First-principles data

Q: What does r2SCAN+rVV10 give for trigonal Sr4Sn5As6 (P3m1)?
A: The B_0 is 42 GPa.

Task: estimate the r²SCAN result for orthorhombic MgGaON (Pca21).
Answer: B_0 154 GPa